Calculated properties

formula & symmetry & system & method & remark & result \\
\hline
orthorhombic Li$_{3}$SbS$_{4}$ & Pmn2$_{1}$ & - & PET-OMAD-S (machine-learned potential) & - & atomic volume 21.5 Å3/atom \\
triclinic Nb$_{2}$AgF$_{12}$ & P$\bar{1}$ & 2D sheet, 1 layer thick & r2SCAN+D3(BJ) & - & vacuum work function 8.64 eV \\
trigonal PdNi$_{2}$ & P$\bar{3}$m1 & (10$\bar{1}$0) surface plane, 6.7-Å-thick slab & EAM (force field) & - & surface energy σ 1.71 J m-2 \\
tetragonal Ba$_{5}$CaMg$_{4}$ & P4/mmm & (1 0 1) surface plane, 12.6-Å-thick slab & r2SCAN meta-GGA & doubtful & DOS within ~0.2 eV of E$_{F}$ 1.177 states/eV per atom \\